HfTa2Cu (No. 123) by BEEF-vdW => cell volume per atom 17.8 A^3/atom
Ir2Si (No. 139), on the lattice of Pt2Si by DFT (LDA) (remark: without LO-TO splitting) => maximum zone-center phonon frequency (no LO-TO splitting) 368 cm-1
Ti3Pt2PdCu2Al (No. 38) by r²SCAN+rVV10+SOC => theoretical band gap Eg 0.00 eV
CuGaGe (No. 129) by r²SCAN+SOC => N(E) within ~0.2 eV of EF 0.369 states/eV per atom
Li6Cl2I3Br (No. 1) by PBEsol+D3 (remark: doubtful: it includes the strain energy of another functional's geometry) => ΔH_mix relative to Li3ClI2 (Imm2) and Li3ClBr2 (Imm2) 2.250 meV per atom
Y2AuAg (No. 38) by DFT-HSE06 => theoretical band gap Eg 0.00 eV
Ta4Pd3Pt3 (Cmmm) by DFT-HSE06 => N(E) within ~0.4 eV of EF 0.521 states/eV per atom, Hill shear modulus 92.67 GPa, VRH-averaged elastic modulus E 244.7 GPa, maximum zone-centre phonon frequency ω_max of the modelled cell 203.2 cm-1, νH 0.320, longitudinal sound velocity vl (polycrystalline) 4.537 km/s
BaAg2SiSe2S2 (No. 42) by DFT-PBEsol (remark: doubtful) => average high-frequency dielectric constant 7.369, directionally averaged long-wavelength refractive index 2.715
CuCdAlSe3 (No. 8), on the lattice of CuCdAlS3 by TASK => theoretical band gap Eg 2.00 eV
Pd4AuIn (No. 2) by DFT-PBEsol => cell volume per atom 15.7 A^3/atom
TaPt (No. 166) by DFT-r2SCAN => basal-plane resistivity due to electron-phonon scattering at 300 K 8.926 uOhm cm, phonon contribution to the c-axis resistivity at 300 K 23.71 uOhm cm, electron-phonon coupling parameter 0.491, electron mean free path at 300 K 7.625 nm
InGaSSe (No. 156), -0.75% biaxial strain in the (0001) plane by PET-OMAD-S+D3(BJ) (machine-learned potential) => cell volume per atom 23.1 A^3/atom
Ru4NiRh3P4 (No. 215) by HSEsol => theoretical band gap Eg 0.00 eV
KHBr2 (R-3m) by rSCAN (remark: doubtful: it includes the strain energy of another functional's geometry) => formation energy per atom -1.20 eV atom⁻¹
Hf2SnSe6 (No. 164), +1.5% biaxial strain in the (0001) plane, other dimensions held by rVV10 => strain energy 4.719 meV per atom, average of the two in-plane principal stresses (tension taken as positive) 1.855 GPa
Zn5S3Se2 (No. 166) by AM05 => theoretical band gap Eg 0.00 eV
c-zirconia by DFT-HSE06 => lowest zone-center optical phonon frequency (negative if imaginary) 255.1 cm-1
Mn2Pb (No. 194) by DFT-PBEsol => K0 90 GPa
MgAg2SnTe4 (No. 82) by PBE0 => theoretical lowest direct band-gap energy E_dir 1.721 eV
Ba2SeSI2 (No. 5) by BLYP+D3 => ΔH_mix relative to BaSI (C2/m) and BaSeI (C2/m) 7.592 meV per atom
BaZrV2O8 (No. 164) by DFT-PBEsol (remark: doubtful) => orientationally averaged effective hole mass (harmonic average) 2.089 mₑ
MgHfZn6 (No. 123) by DFT-PBEsol => cell volume per atom 15.6 A^3/atom
LaY3O (P4/mmm) by MACE-MPA-0 (machine-learned potential) => K0 60 GPa
SrPbSSe (R3m) by DFT-PBEsol => C13 40.29 GPa, C33 80.12 GPa, C44 43.28 GPa, νH 0.264, longitudinal sound velocity vl (polycrystalline) 3.894 km/s, transverse wave speed cT in a polycrystalline solid 2.205 km/s